{"formula": "the reactant complex of the gas-phase reaction Ru(C2H5)Cp(CO)2 + HOSiH2OSiH2OH → Ru(OSiH2OSiH2OH)Cp(CO)2 + C2H6", "case": "singlet; path: proton relay through the neighboring OH; second reactant: a molecular model of a pair of neighbouring silanols; surface modeled: silica", "xc": "ωB97X-D3(BJ)", "Ru–C distance (bond broken in the reaction) [Å]": 2.13, "MBO(Ru–C) for the bond broken during the reaction": 0.90, "H–O distance (bond broken in the reaction) [Å]": 0.97, "d(Ru–O) for the bond formed by the reaction [Å]": 4.36, "Ru-O Mayer bond order (bond formed by the reaction)": 0.00, "d(H–C) for the bond formed by the reaction [Å]": 4.44}
{"formula": "product complex of the gas-phase protolysis Ru(MeCp)2 + CH3OH → Ru(CH3O)(MeCp) + MeCpH", "case": "singlet; MeCpH: 1-methylcyclopentadiene", "xc": "ωB97X-D3(BJ)", "Ru–C distance (bond broken in the reaction) [Å]": 2.11, "MBO(Ru–C) for the bond broken during the reaction": 2.47, "H–O distance (bond broken in the reaction) [Å]": 2.24, "MBO(H–O) for the bond broken during the reaction": 0.00, "d(Ru–O) for the bond formed by the reaction [Å]": 2.05, "Ru-O Mayer bond order (bond formed by the reaction)": 0.62}
{"formula": "product complex of the gas-phase silylation Ru(CH2CHCH2)2(cod) + SiH4 → Ru(CH2CHCH2)(SiH3)(cod) + CH3CHCH2", "case": "singlet; cod: 1,5-cyclooctadiene", "xc": "ωB97X-D3(BJ)", "Ru–C distance (bond broken in the reaction) [Å]": 2.19, "MBO(Ru–C) for the bond broken during the reaction": 1.14, "H–Si distance (bond broken in the reaction) [Å]": 2.67, "MBO(H–Si) for the bond broken during the reaction": 0.00, "d(Ru–Si) for the bond formed by the reaction [Å]": 2.43, "Ru-Si Mayer bond order (bond formed by the reaction)": 0.79}
{"formula": "gas-phase ligand exchange Ru(CH3)Cp(CO)2 + GeH4 → RuHCp(CO)2 + GeH3CH3", "xc": "ωB97X-D3(BJ)", "length of the reacting Ru–C bond in the first reactant [Å]": 2.12, "Mayer bond order in reactant 1 of the Ru–C bond involved in the reaction": 0.94, "Hirshfeld partial charge on the Ru atom of the first reactant [e]": 0.33, "reacting Ge-H bond distance in reactant 2 [Å]": 1.53, "MBO(Ge–H) for the reacting bond in the second reactant": 0.96, "Hirshfeld charge at the Ge center of the second reactant [e]": 0.24}
{"formula": "transition state of the gas-phase reaction Ru(cyclo[CHCHCHCHN])(EtCp) + SiF(OSiH3)3 → Ru(cyclo[CHCHCHCHN])F + Si(OSiH3)3(cyclo[C(CH2CH3)CHCHCHCH])", "case": "singlet path; second reactant: a molecular model of a fluoride; surface modeled: silica", "xc": "ωB97X-D3(BJ)", "distance between the Ru and C atoms of the bond being broken [Å]": 2.15, "Mayer bond order for the Ru-C bond being cleaved": 2.20, "distance between the Si and F atoms of the bond being broken [Å]": 1.79, "Mayer bond order for the Si-F bond being cleaved": 0.69, "length of the forming Ru–F bond [Å]": 2.42, "Ru–F Mayer bond order (forming bond)": 0.16}